Calculated properties

Calculations on Ba$_2$RhPtZn$_6$ [Fm$\bar{3}$m] with r2SCAN meta-GGA yield a CIE 1976 lightness of 67, a CIELAB a* of 3, a CIELAB b* of -10 and a metric chroma C*$_{ab}$ of 11. With r2SCAN meta-GGA, we obtain for Sr$_2$Sn$_3$ [Immm] a CIE 1976 lightness of 76, a CIELAB a* of -3, a CIELAB b* of -3 and a metric chroma C*$_{ab}$ of 4. Calculations on HgGaSbTe [R3m] with r²SCAN+rVV10 yield a CIE 1976 lightness of 69, a CIELAB a* of 2, a CIELAB b* of 3 and a metric chroma C*$_{ab}$ of 3. With r2SCAN meta-GGA, we obtain for CaCuZn$_2$ [Cmcm] a CIE 1976 lightness of 83, a CIELAB a* of 3, a CIELAB b* of 13 and a metric chroma C*$_{ab}$ of 13.